Computed values

interstitial H at the Σ5 (310)[001] symmetric tilt grain boundary in θ-CuAl2, 1.1 solute atoms/nm² by PBEsol (remark: not checked against measurements; may include another fault beside the boundary; the solute's site lies off the boundary plane) -> segregation energy from the same sort of site in bulk CuAl2 (negative if bound) at the most stable site 0.00 eV